First-principles data

formula; system; theory; nearest surface Ni distance from adsorbate Al [Å]; shortest Al_ads–Al_surf distance [Å]; nearest surface Al distance from adsorbate N [Å]; longest Al–C bond in the adsorbed species [Å]; maximum C-C bond length within the adsorbate [Å]; longest Al–N bond in the adsorbed species [Å]
Al(iPr-amd)(C2H5)* on the mixed Al/Ni termination of NiAl(110); iPr-amd: N,N'-diisopropylacetamidinate; rev-vdW-DF2; 2.37; 2.96; 2.17; 2.46; 1.53; 2.04